First-principles data

* anatase titanium dioxide: DD-r2SCANH calculated E_gap 3.94 eV [experiment: band gap 3.2 eV (anatase)]
* rhombohedral CaGa2I6 (R3): HSE06 calculated E_gap 3.32 eV
* Ag2HgSiSeS3 (Cm): DD-RSH-CAM with spin-orbit coupling calculated E_gap 1.68 eV
* Lu2MnSe4 (Fd-3m): HSE06 calculated E_gap 2.17 eV